According to r2SCAN, a v_Sn (q = 0) center (site 1 of 2) in tetragonal USn3 [P4/mmm] (32-atom simulation cell) has a density of states within about 0.4 eV of the Fermi level of 0.715 states/eV per atom, a net spin moment of the cell of 0.003 μB and a largest spin moment on one atom of 2.413 μB.
At the r2SCAN level, a Fe_Ni center in monoclinic MgNiSi3 [C2/m] (1/10 substitution) shows a density of states within about 0.4 eV of the Fermi level of 0.255 states/eV per atom.
According to HISS, tetragonal BaPd4Bi2 [P4_2/mnm] has a density of states within about 0.4 eV of the Fermi level of 0.389 states/eV per atom.
At the HSE06 level, trigonal Sc6RhAs2 [P31m] shows a density of states within about 0.4 eV of the Fermi level of 0.769 states/eV per atom.
At the HISS level, tetragonal CaY2Pd [P4/mmm] shows a density of states within about 0.4 eV of the Fermi level of 0.706 states/eV per atom.
According to LDA, cubic TaCo2Cu [Fm-3m] has a density of states within about 0.4 eV of the Fermi level of 0.534 states/eV per atom.
According to rev-vdW-DF2, a Hg_Al center (11-fold site) in delta-Al3Ni2 [P-3m1] (1/18 substitution) has a density of states within about 0.4 eV of the Fermi level of 0.309 states/eV per atom.
At the r2SCAN level, tetragonal LaNiRhSn2 [P4/nmm] shows a density of states within about 0.4 eV of the Fermi level of 0.519 states/eV per atom.
At the BEEF-vdW level, triclinic Hf4CN2 [P1] shows a density of states within about 0.4 eV of the Fermi level of 0.297 states/eV per atom.
According to HSE06, a neutral Ni vacancy in TaRhNi4 [F-43m] (24-atom cell) has a density of states within about 0.4 eV of the Fermi level of 0.622 states/eV per atom.
According to r2SCAN, tetragonal MgSc2Pd3 [P4/mmm] has a density of states within about 0.4 eV of the Fermi level of 0.526 states/eV per atom.
At the PBEsol level, a Sb_Sn center in hexagonal SrCaPd4Sn2 [P-6m2] (1/8 substitution) (remark: doubtful: the cell isn't fully relaxed) shows a density of states within about 0.4 eV of the Fermi level of 0.486 states/eV per atom.